With LAK on r2SCAN geometries, we obtain for Be-doped GaP (F-43m, 3.9×10²⁰ cm⁻³, 1.56% of Ga sites substituted) (periodic array of neutral dopants, at the undoped r2SCAN lattice, no spin-orbit coupling) (remark: the same calculation in HSE06 missed its lab check) a calculated change in the gap between the host-like VBM and CBM on doping of -0.007 eV.

With DD-PBE0 on HSE06 geometries, we obtain for an Ir_Si center in β-silicon nitride (charge -2, spin 1/2, about C1 symmetry, nucleus: Si with 4 N at 1.63 to 1.77 Å, 3.04 Å from the atom with the most spin) (remark: the ground state is unsure; the isotropic part lacks core polarization) an isotropic part of the ²⁹Si hyperfine tensor of -11.7 MHz and a ²⁹Si dipolar hyperfine coupling T (A∥ = a_iso + 2T) of -1.01 MHz.

Calculations on a Mnᵢ center in zinc blende SiGe (an ordered alloy, charge 0, spin 3/2, about C3v symmetry) with PBEsol on HSE06 geometries (remark: the ground state is unsure) yield a total germanium spin population of -0.01 electrons, a total manganese spin population of 2.89 electrons and a total silicon spin population of 0.11 electrons.

Calculations on an O atom (bonded to 3 In and 1 Ga at 1.88 to 2.28 Å) in amorphous In-Ga oxide (In:Ga = 1:1) (defect-free, quenched sample 5) with LAK on r2SCAN geometries (remark: such values missed their lab check; a learned potential made the glass; the sign means little, as η is near 1) yield an oxygen-17 quadrupolar coupling C_Q of -2.92 MHz.

With PW6B95-D3(BJ)//ωB97X-D3(BJ), we obtain for the reactant complex of the gas-phase ligand exchange Rh(EtCp)(cod) + AlH3 → RhH(cod) + AlH2(EtCp) (singlet; cod: 1,5-cyclooctadiene) (remark: not checked against measurements) a H_rel (298 K, separated reactants as zero) of -62.1 kJ mol⁻¹.

With PBE0-D3(BJ)//ωB97X-D3(BJ), we obtain for the entrance-channel complex of the gas-phase Al(CH₃)₃ + PH₃ → Al(CH₃)₂(PH₂) + CH₄ protolysis (singlet) (remark: not checked against measurements) a H_rel (298 K, separated reactants as zero) of -47.9 kJ mol⁻¹.

With DFT (PBEsol), we obtain for polar orthorhombic (Pca21) ZrO2 with uncompensated vacancies on 1.56% of the O sites ((111) film at -2% biaxial strain, Zr32O63 cell, uniform polarization reversal through the tetragonal structure) (remark: not checked against measurements) a barrier height for polarization switching of 32.0 meV per formula unit, an energy of the switched state referenced to the as-built state, dopants staying on the same sites of -1.7 meV per formula unit and a Ps along c (ΔP/2) of 59.6 μC/cm2.

Calculations on SiH₃CH₃* dissociation to SiH₂CH₃* + H* on the (111) face of Si-terminated CoSi₂ carrying 1.3 ⁱPr-amd per nm² (1.49 nm² cell, iPr-amd: N,N'-diisopropylacetamidinate) with harmonic transition-state theory on RPBE//rev-vdW-DF2 (remark: the reactant is unbound in this method, so this means little) yield a log10(k1/s⁻¹), forward step, T = 200 °C of -6.2, a log10(k1/s⁻¹), forward step, T = 300 °C of -3.2 and a log10(k1/s⁻¹), forward step, T = 400 °C of -1.1.

Calculations on monoclinic (P21/c) HfO2 with Lu on 6.25% of the cation sites and compensating vacancies on 1.56% of the O sites (clamped to the polar phase's (111) plane at +2% biaxial strain, in its own lowest orientation, one quasi-random Hf30Lu2O63 cell) with HSE06 on r2SCAN+rVV10 geometries (remark: not checked against measurements) yield a calculated band gap (counting any defect levels) of 5.16 eV.

With HSE06 on r2SCAN geometries, we obtain for an In atom (bonded to 5 O; to 6 O without the defect; 2.46 Å from the defect) at an O vacancy holding one H (charge +1; as H on metal; the missing O was bonded to 1 In, 1 Ga and 2 Zn; nearest metals Ga at 1.9 Å, Zn at 2.3 Å, In at 2.5 Å, Zn at 2.6 Å and Ga at 3.2 Å) in amorphous In-Ga-Zn-O (In:Ga:Zn = 3:2:1) (remark: such values missed their lab check, which had only other elements; a learned potential made the glass; includes a lasting rearrangement of the glass; the sign means little, as η is near 1) a C_Q (e²qQ/h) of ¹¹⁵In of 154 MHz.

With HSE06 hybrid DFT, we obtain for vanadium incorporated on the Si sublattice in sinoite (disilicon dinitride oxide) (in its lowest form at each charge) (remark: not checked against measurements) a P_min (q = +1, EF at VBM), lowest principal value of the elastic dipole tensor Pij (P > 0 for expansion) of 1.0 eV, a middle eigenvalue of the elastic dipole tensor, charge state +1, EF at the valence band maximum (positive for lattice expansion) of 2.5 eV and a maximum principal elastic dipole, charge +1, EF − E_VBM = 0 (positive for expansion) of 3.4 eV.

With B3LYP-D4/C-PCM, we obtain for the aqueous cleavage of the Ge-Si bond of Ge(SiH3)(OH)F-SiH3 (a cluster model of SiGe) by HF2⁻ (3 further explicit waters, etchant at 1 mol/L, associative path) (remark: this method missed its lab check; ωB97M-V's barriers for Ge and SiGe are far above those from measured etch rates) a free energy rise between the two structures that determine the ωB97M-V barrier (25 °C) of 158.5 kJ mol⁻¹.

With DD-PBE0 on HSE06 geometries, we obtain for a Mo_Ge center in rutile germania (P4₂/mnm, tetragonal) (charge 0, spin 1, about D2h symmetry, nucleus: O with 3 Ge at 1.87 to 1.92 Å, 3.46 Å from the atom with the most spin, mean of 4 alike) a ¹⁷O isotropic hyperfine coupling constant of -3.19 MHz, an electron–nuclear dipolar coupling constant T for ¹⁷O (A∥ = A_iso + 2T) of -0.31 MHz, a CQ(¹⁷O) of 8.02 MHz and a N↑ − N↓ in the atom's Voronoi cell of 0.004 electrons.

Calculations on the band of the C-C stretch of CH bonded to two C and Hf (the lower in wavenumber of 2 such; one mode per cell) at the reacting site before the step O-Hf(C5H5)(NMe2)(OH)* + H2O → O-Hf(C5H5)(OH)2* + HNMe2 (earlier: HfCp(NMe2)3 binds at O-H and loses NMe2 as HNMe2, then H2O replaces the grafted group's NMe2 with OH, releasing HNMe2) on α-cristobalite SiO2(101) with 4.9 single silanols per nm² (1.6 nm² cell) with r2SCAN+rVV10 yield a mean length of the bonds involved in the stretch of 1.416 Å and a Cartesian force constant of the bonded pair projected onto the bond axis of 28.9 eV/Å².

Calculations on an O atom (bonded to 1 In and 2 Ga; 3.65 Å from the defect) at interstitial H (charge -1; as H on metal; nearest metals Ga at 1.5 Å, In at 2.2 Å, Ga at 2.7 Å, Ga at 3.1 Å and Ga at 3.2 Å) in amorphous In-Ga oxide (In:Ga = 1:5) with HSE06 on r2SCAN geometries (remark: such values missed their lab check; a learned potential made the glass; usually not the lowest form at this charge) yield an oxygen-17 quadrupolar coupling C_Q of 5.33 MHz.

Calculations on an O atom (bonded to 1 In, 1 Ga and 1 Zn; 2.73 Å from the defect) at an O vacancy with one H 2.1 Å away (charge -1; as H on metal; the missing O was bonded to 1 In, 1 Ga and 1 Zn; the metals nearest to the vacant site are Zn at 1.5 Å, Ga at 1.6 Å, In at 2.4 Å, Ga at 3.1 Å and Zn at 3.3 Å) in amorphous In-Ga-Zn-O (In:Ga:Zn = 1:3:2) with LAK on r2SCAN geometries (remark: such values missed their lab check; a learned potential made the glass; the structure isn't a minimum in HSE06; metals trap two of the electrons, and in HSE06 such forms are almost never as stable as charge +1) yield an oxygen-17 quadrupolar coupling C_Q of 3.67 MHz.

Calculations on a free-standing (001) film of 6 cation layers cut from polar orthorhombic (Pca21) HfO2 (polar axis c, 1×2 cell, with 2 × (OH⁻ added on the positive face and H⁺ added on the negative face), doped with 1 Mg for Hf and 1 O vacancy per 52 Å² cell, dopants in the outermost cation layer at the polarization's negative face) with one-shot HSE06 on r2SCAN+rVV10 orbitals and geometries (remark: the same calculation in r2SCAN+rVV10 missed its lab check; the doped film is only metastable with the dopants in the middle; includes a lasting rearrangement of the host with the dopants in the middle; includes a rearrangement of a face with the dopants in the middle) yield a segregation energy from the film center, negative if favorable of -0.546 eV per Mg.

With r2SCAN+rVV10, we obtain for a freestanding (010)-oriented nonpolar Pbcn Hf₀.₅Zr₀.₅O₂ thin film with a thickness of 6 cation layers (indexed on a 4.9 × 5.7 × 5.2 Å cell, Hf and Zr in alternate planes, with 2 H2O taken up on each face per 26 Å² cell) (remark: not checked against measurements; the bare film is only metastable; it may have no barrier to the lower form; sensitive to the arrangement of H; only metastable) an ionization energy shift with respect to the bare film (referenced to the bulk band edge, average of both faces) of -1.30 eV.

Calculations on an O atom (bonded to 3 In and 1 Ga; to 2 In and 1 Ga without the defect; 2.67 Å from the defect) at interstitial H (charge -1; as a hydroxyl; nearest metals Ga at 2.5 Å, In at 2.5 Å, In at 2.9 Å, In at 2.9 Å and Ga at 2.9 Å) in amorphous ternary oxide containing indium and gallium in a mole ratio of 2 to 1 with HSE06 on r2SCAN geometries (remark: such values missed their lab check; a learned potential made the glass; metals trap two of the electrons, and in HSE06 such forms are almost never as stable as charge +1; includes a lasting rearrangement of the glass) yield an oxygen-17 quadrupolar coupling C_Q of -1.64 MHz.

Calculations on Pt thermal ALD process Pt(CH₃)₂(CO)₂/HI/H₂ on Pt(111) (doses: 10 Pa for 2 s then 100 Pa for 10 s then 100 Pa for 10 s, with 5 s purges) with a mean-field microkinetic model on r2SCAN+rVV10//rev-vdW-DF2 (worse than guessing on published processes) (remark: this model missed its lab check; the model has no sink for the precursor's carbon, so any that stays limits growth; no sign that the precursor is stable; saturation is unsure, as dense layers rebuild the surface) yield an ALD process window, max. temperature (50–400 °C scanned) of 400 °C.

With HSE06 hybrid DFT, we obtain for Mg on Ga's site next to Mn on Ga's site in wurtzite GaN (P63mc) (charge 0, spin 3/2, about Cs symmetry, nucleus: Ga with 4 N at 1.90 to 2.01 Å, 3.23 Å from the atom with the most spin, mean of 2 alike) (remark: the isotropic part lacks core polarization) a principal value of A(⁶⁹Ga) closest to zero of 24.0 MHz, a gallium-69 hyperfine parameter along the principal axis of second-strongest coupling of 24.4 MHz and a ⁶⁹Ga principal hyperfine coupling constant (largest in magnitude) of 28.7 MHz.

Calculations on cleavage on the (100) plane of strontia (Fm-3m, cubic) (cut between atomic planes 2.58 Å apart, with Sr and O outermost on both sides) with r2SCAN+rVV10 on r2SCAN geometries (remark: not checked against measurements) yield a relaxed cleavage energy (sum over both faces, 1×1 cell) of 1.501 J/m^2, a sum of the unrelaxed surface energies of the two cleavage faces (γ1 + γ2) of 1.558 J/m^2 and a rigid-block cohesive strength estimated at the separation of maximum traction in r2SCAN of 10.4 GPa.

Calculations on the reaction Ir(C2H4)2(acac)* → Ir(C2H4)(acac)* + C2H4* on Ir(211) precovered with 7.7 O per nm² (1.82 nm² cell, acac: acetylacetonate) with harmonic transition-state theory on r2SCAN+rVV10//rev-vdW-DF2 (remark: the same calculation in rev-vdW-DF2 missed its lab check on clean surfaces' barriers; DFT didn't follow the whole path; may be too fast, as any rise to the separated fragments isn't counted) yield a log10(k1/s⁻¹), forward step, T = 200 °C of 3.7, a log10(k1/s⁻¹), forward step, T = 300 °C of 5.3, a log10(k1/s⁻¹), forward step, T = 400 °C of 6.4 and a log₁₀ of the reaction probability per gas-surface collision at 300 °C, without blocking by the layer of 0.0.

With HSE06 (relaxed in HSE06) + transition-state theory with r2SCAN prefactors, we obtain for oxygen vacancy in amorphous In–Ga–Zn–O (In:Ga:Zn = 2:3:1) (174-atom sample no. 4) (remark: a learned potential made the glass; not checked against measurements; corrected for the glass's own relaxation) a trap-limited defect diffusivity at 100 °C as log10(D in cm²/s), EF at the CBM, trapping in charge state 0 of -17.2, a trap-limited defect diffusivity at 200 °C as log10(D in cm²/s), EF at the CBM, trapping in charge state 0 of -13.8, a trap-limited defect diffusivity at 300 °C as log10(D in cm²/s), EF at the CBM, trapping in charge state 0 of -11.6 and a trap-limited defect diffusivity at 400 °C as log10(D in cm²/s), EF at the CBM, trapping in charge state 0 of -10.0.